First-principles data

Compound	Symmetry	Case	Theory	Remark	Result
ordered ScTa0.5Nb0.5N2	No. 156	-	DFT (LDA)	-	density of states N(E) averaged over approximately EF ± 0.4 eV 0.125 states/eV per atom
Ag2Ni3SbO8	R-3m	at 4 GPa	DFT-PBEsol	-	density of states N(E) averaged over approximately EF ± 0.4 eV 0.439 states/eV per atom; spin polarization near EF 69.53 %; largest local magnetic moment (spin contribution) 0.762 μB
ordered BaFe2S1.5Se1.5	No. 38	+3% shear strain between [010] and [001]	DFT-PBEsol	doubtful	density of states N(E) averaged over approximately EF ± 0.4 eV 0.681 states/eV per atom; strain energy per atom 1.178 meV/atom; shear stress 0.609 GPa
VAl5	R-3c	-	DFT-PBEsol	-	density of states N(E) averaged over approximately EF ± 0.4 eV 0.389 states/eV per atom
ZrSeS	P-3m1	-	revTPSS	-	density of states N(E) averaged over approximately EF ± 0.4 eV 0.389 states/eV per atom
Be3MnAu3Ag	No. 146	-	DFT-PBE	-	density of states N(E) averaged over approximately EF ± 0.4 eV 0.295 states/eV per atom; largest local magnetic moment (spin contribution) 3.624 μB
Ti3C2Cr	No. 194	-	DFT-r2SCAN	-	density of states N(E) averaged over approximately EF ± 0.4 eV 0.425 states/eV per atom; spin polarization near EF 15.56 %; largest local magnetic moment (spin contribution) 2.862 μB
IrCo	R-3m	-1.2% uniaxial strain along [0001]	optB88-vdW	-	density of states N(E) averaged over approximately EF ± 0.4 eV 1.298 states/eV per atom; largest local magnetic moment (spin contribution) 1.334 μB
AuAg2Cu2In7	P2	at 4 GPa	DFT-PBEsol	-	density of states N(E) averaged over approximately EF ± 0.4 eV 0.346 states/eV per atom
TiTaWCo9	P3m1	+2.4% uniaxial strain along [0001], other dimensions held	DFT-PBEsol	-	density of states N(E) averaged over approximately EF ± 0.4 eV 1.119 states/eV per atom; strain energy per atom 9.983 meV/atom; σ (uniaxial, tension positive) 11.80 GPa
Zr2Ti4NbN7	No. 166	at 3 GPa	DFT-PBE	-	density of states N(E) averaged over approximately EF ± 0.4 eV 0.405 states/eV per atom
YScTa2Ga4As4	No. 21	+2% uniaxial strain along [100]	DFT-r2SCAN	-	density of states N(E) averaged over approximately EF ± 0.4 eV 0.402 states/eV per atom
Sr2Cu3InO7	No. 47	+2% uniaxial strain along [001]	DFT-PBEsol	-	density of states N(E) averaged over approximately EF ± 0.4 eV 0.280 states/eV per atom
KCoNiIn9	No. 187	-	TPSS	doubtful: the k-mesh, or the interpolation on it, may be too coarse	density of states N(E) averaged over approximately EF ± 0.4 eV 0.320 states/eV per atom
TiSn3Se8	R-3m	on the lattice of TiSn3S8	DFT-r2SCAN	-	density of states N(E) averaged over approximately EF ± 0.4 eV 0.251 states/eV per atom
Cr3Nb2WN6	No. 65	on the lattice of Ti3Nb2WN6	DFT-PBE	-	density of states N(E) averaged over approximately EF ± 0.4 eV 0.524 states/eV per atom; spin polarization near EF 3.11 %; largest local magnetic moment (spin contribution) 2.513 μB
MgCuO2	No. 187	P3m1 order with 50% unlike pairs	DFT-r2SCAN	-	density of states N(E) averaged over approximately EF ± 0.4 eV 0.403 states/eV per atom
Ca3NiReSe7	No. 107	-	DFT-PBE	-	density of states N(E) averaged over approximately EF ± 0.4 eV 0.566 states/eV per atom
Hf3W2Si3	P63/mcm	-	DFT-PBE	-	density of states N(E) averaged over approximately EF ± 0.4 eV 0.493 states/eV per atom
Hf2VNbO8	No. 25	-	DFT-r2SCAN	-	density of states N(E) averaged over approximately EF ± 0.4 eV 0.167 states/eV per atom; spin polarization near EF 69.62 %; largest local magnetic moment (spin contribution) 1.771 μB
ordered GeS0.8Se1.2	No. 164	+2.4% biaxial strain in the (0001) plane	DFT (LDA)	-	density of states N(E) averaged over approximately EF ± 0.4 eV 0.275 states/eV per atom; strain energy per atom 9.498 meV/atom; mean in-plane stress σ∥ (positive = tensile) 2.772 GPa
Ru3IrO8	No. 65	-2% biaxial strain in the (010) plane	DFT-PBE	-	density of states N(E) averaged over approximately EF ± 0.4 eV 0.569 states/eV per atom; strain energy per atom 18.77 meV/atom; mean in-plane stress σ∥ (positive = tensile) -14.20 GPa
Nb4SeTe7	Pm	-	DFT (LDA)	doubtful	density of states N(E) averaged over approximately EF ± 0.4 eV 0.764 states/eV per atom
ordered Ta0.5Nb0.5O2	No. 109	-	DFT-r2SCAN	-	density of states N(E) averaged over approximately EF ± 0.4 eV 0.406 states/eV per atom
WMo2N3	No. 12	+6.75% shear strain between [001] and [010]	DFT (LDA)	-	density of states N(E) averaged over approximately EF ± 0.4 eV 0.473 states/eV per atom
CuAl5	Pmmn	-	DFT-PBE	-	density of states N(E) averaged over approximately EF ± 0.4 eV 0.396 states/eV per atom
hollandite-type KIr4O8	No. 87	+2% uniaxial strain along [001], other dimensions held	vdW-DF2	doubtful: the average over energy may be far from the value at the Fermi level itself, and can even change the other way	density of states N(E) averaged over approximately EF ± 0.4 eV 0.553 states/eV per atom
FeCo2S4	No. 227	-	DFT-PBEsol	-	density of states N(E) averaged over approximately EF ± 0.4 eV 0.667 states/eV per atom
ordered TaW0.5Mo0.5Se4	No. 156	+1.5% biaxial strain in the (0001) plane	PBE+D3(BJ)	doubtful	density of states N(E) averaged over approximately EF ± 0.4 eV 0.351 states/eV per atom
Ni3ZnO4	No. 223	-	DFT-PBE	-	density of states N(E) averaged over approximately EF ± 0.4 eV 0.352 states/eV per atom; Hill-averaged shear modulus GH 61.55 GPa; Hill-averaged Young's modulus 167.2 GPa; stiffness matrix element C11 339.1 GPa; stiffness matrix element C12 126.3 GPa; stiffness matrix element C44 41.96 GPa
Cr2WMoN4	P3m1	+0.8% biaxial strain in the (0001) plane	DFT (LDA)	-	density of states N(E) averaged over approximately EF ± 0.4 eV 0.554 states/eV per atom; strain energy per atom 2.822 meV/atom; mean in-plane stress σ∥ (positive = tensile) 6.202 GPa
Ti3CN2	No. 12	Immm order	TPSS	-	density of states N(E) averaged over approximately EF ± 0.4 eV 0.346 states/eV per atom